First-principles data

At the PBEsol + Landauer transport level, asymmetric coincidence-site-lattice GB in bcc Mo, Σ = 75, 52.2°, (3 4̄ 0)/(2 1̄1 10), with H interstitial (rank 24 among 210 sites, lowest MLIP energy first, solute density 0.67 nm⁻²) (remark: the same calculation in r2SCAN missed its lab check on pure metals' clean boundaries) shows a ΔRA relative to the clean boundary of 0.024 fΩ m², an areal resistance of 0.930 fΩ m², an average probability that an electron coming from the (3 4̄ 0) grain is reflected of 53.4 %, an average probability that an electron coming from the (2 1̄1 10) grain is reflected of 52.7 % and a Landauer–Büttiker conductance per unit area of 0.5707 ×10¹⁵ S/m².